With B2GP-PLYP-D3(BJ)//ωB97X-D3(BJ), we obtain for the polar dissociation of an isolated GaH$_3$(PH$_3$) molecule to GaH$_2$(PH$_3$)⁺ and H⁻ by electron impact (remark: not checked against measurements) a thermochemical threshold at 0 K of 8.70 eV. Calculations on MoOF4 adsorbed on bare Ru(0001) surface (at a gas pressure of 10 Pa, in a 1.01 nm² simulation cell) with transition-state theory on optB88-vdW//r²SCAN+rVV10 (remark: not checked against measurements; the adsorbed molecule has a nearly broken bond) yield a log10 of the equilibrium site occupancy (fraction of sites) by the intact molecule at 250 °C, neglecting reactions of 0.0.